Calculations on an O atom (bonded to 3 In and 1 Zn; 3.73 Å from the defect) at an O vacancy holding one H (charge -1; as H on metal; the missing O was bonded to 3 In and 1 Zn; nearest metals In at 1.9 Å, In at 2.2 Å, In at 2.2 Å, In at 2.4 Å and Zn at 2.9 Å) in amorphous In-Ga-Zn oxide (In:Ga:Zn = 4:2:3) with r²SCAN (remark: such values missed their lab check; a learned potential made the glass; it may ionize in a larger cell; metals trap two of the electrons, and in HSE06 such forms are almost never as stable as charge +1) yield a quadrupole coupling C_Q of ¹⁷O of -1.71 MHz and a field-gradient asymmetry η of 0.52. Calculations on the reaction Si-CH3 + HCl → Si-Cl + CH4 of one molecule with one Si-CH3 bond in low-k organosilicate glass (SiCOH) with a 2:3 CH3:Si ratio (Si27C18O45H54 supercell) (at a typical Si–C linkage of 1.84 Å, target Si bonded to 3 O and 1 C, leaving C to 3 H and 1 Si, with Si–C–X angles of 107°, 112° and 113°) with PBE0-D3(BJ) on r2SCAN+rVV10 geometries (remark: the glass is a bond-switching model) yield a theoretical gap of the cell at Γ (before the molecule comes) of 7.91 eV, a theoretical gap of the cell at Γ (with the molecule beside it, before it reacts) of 7.92 eV, a theoretical gap of the cell at Γ (at the transition state) of 6.38 eV and a theoretical gap of the cell at Γ (in the product) of 7.95 eV. With spin-polarized r2SCAN+rVV10 on geometries relaxed without spin, we obtain for a Pca2_1 HfO2(111) ferroelectric capacitor with V-terminated VN(111) electrodes under short-circuit boundary conditions (single-domain slab with 6 cation planes, rock-salt-structured VN strained to match it, abrupt contacts, P = 0 for cubic fluorite) (remark: the same calculation in HSE06 missed its lab check; the electrode is strained by up to 7.3%; an electrode reconstructed) an electron barrier (interface that the polarization points away from) of 1.31 eV, an electron barrier (interface that the polarization points toward) of 1.52 eV, a hole barrier (interface that the polarization points away from) of 3.65 eV and a hole barrier (interface that the polarization points toward) of 3.44 eV. With optB88-vdW//rev-vdW-DF2, we obtain for the reaction Mo((CH3)3CN)(N(CH3)2)* → Mo(N(CH3)2)* + (CH3)3CN* on Mo(321) (remark: the same calculation in rev-vdW-DF2 missed its lab check; a ligand is bound by another atom than usual) an activation barrier from the adsorbed reactant of 0.56 eV. Calculations on gaseous BBr3(CO) with PBE0-D3(BJ) yield a B-Br distance (centre to ligand) of 1.982 Å, a B-C distance (centre to ligand) of 1.580 Å, an intrinsic atomic orbital charge on the central B of -0.14 e and a Bader charge on the central B of 1.62 e. With HISS, we obtain for a V_N-V_Si pair in β-trisilicon tetranitride (space group P6_3/m) (N sublattice position coordinated by 3 Si atoms, mean separation 1.73 Å, total spin magnetization 0 μB (charge state -1), 1 μB (charge state -2), metastable state of the -1 defect) (remark: one charge is never the lowest (negative U); such barriers missed their lab check, and real ones can be far lower) a Marcus capture barrier (hole capture at charge -2) of 0.37 eV. With rev-vdW-DF2//r2SCAN+rVV10, we obtain for the reaction Mo(PhEt)2 → Mo(PhEt)* + PhEt (Mo(PhEt)2 = bis(ethylbenzene)molybdenum) on AlN(0001) with 75% of the surface Al atoms bearing NH2 and 25% bearing NH3 (supercell area of 1.00 nm²) (remark: r2SCAN+rVV10 missed its lab check on barriers; a lower path may exist; a structure isn't fully relaxed; from a constrained structure, not a true saddle; the polar slab has an unscreened field) a transition-state energy (relative to the separated reactants) of 0.65 eV. Calculations on the etch step (*Si)2(*SiCl)Si• + F2(g) → (*Si)2(*SiCl)SiF + F(g) (the dangling bond taking F from F2) on Si(100)-(2×1) slab fully Cl-capped at the dimers, one Cl per dimer atom (cell area 1.18 nm²) with HSE06-D3(BJ)//r2SCAN+rVV10 with a CCSD(T) cluster correction (remark: not checked against measurements; other bonds change too) yield a reaction energy (from the separated reactants to the separated products) of -4.22 eV. With transition-state theory on r2SCAN+rVV10, we obtain for the etch step *OH + *OH → *O + H2O(g) (H2O forming from OH and a neighbouring OH; once the site has reacted with 2 HF) on bare tetragonal SrTiO3(001), TiO2-ended (1.21 nm² cell) (remark: not checked against measurements; the initial surface may have a lower form; the products lie above the transition state) a log10 of the rate constant of crossing the barrier in s⁻¹ (25 °C) of -1.2, a log10 of the rate constant of crossing the barrier in s⁻¹ (250 °C) of 4.8 and a log10 of the rate constant of crossing the barrier in s⁻¹ (600 °C) of 8.0. Calculations on Al in place of one Si atom in the top plane of the Mo/Si-terminated tetragonal MoSi2(110) surface with rev-vdW-DF2 (remark: this method missed its lab check on pure metals) yield a substitution energy (Al taken from solid Al, Si returned to solid Si) of -0.25 eV and a segregation energy (from the like site 4.5 Å deep, negative if this site is favored) of -0.43 eV. With HSE06 on r2SCAN geometries, we obtain for O_C at the Si core of the 30° Shockley partial dislocation in SiC (carborundum) (space group F-43m) (Burgers vector 1/6⟨112⟩, line along ⟨110⟩, glide plane (111), core structure: glide set, with its core atoms paired along the line, one defect per 12.3 Å of line) (remark: the same calculation in r2SCAN missed its lab check in Si) a binding energy to the dislocation (positive if they attract, Fermi level 0.77 eV above the valence band) of 0.42 eV and a binding energy to the dislocation (positive if they attract, Fermi level 2.23 eV above the valence band) of 1.27 eV. Calculations on an In atom (with a share of the trapped electrons; neighbours O at 2.15, 2.17, 2.18, 2.22 and 2.29 Å; nearest metal In at 2.94 Å; 1.89 Å from the defect) at an O vacancy holding one H (charge -1; as H on metal; the missing O was bonded to 2 In and 2 Zn; nearest metals In at 1.6 Å, In at 1.9 Å, In at 2.5 Å, Zn at 2.5 Å and Zn at 2.8 Å) in amorphous In-Ga-Zn-O (In:Ga:Zn = 5:1:6) with r²SCAN (remark: not checked against measurements; a learned potential made the glass; it may ionize in a larger cell; metals trap two of the electrons, and in HSE06 such forms are almost never as stable as charge +1; includes a lasting rearrangement of the glass; without the cell's charged background, about 0.2 eV higher per unit of positive charge; with the core hole its sign may differ) yield an initial-state In 1s binding-energy shift (relative to its element's mean in the defect-free film) of -0.04 eV and an initial-state In 1s binding-energy shift (relative to the same atom without the defect) of 0.45 eV.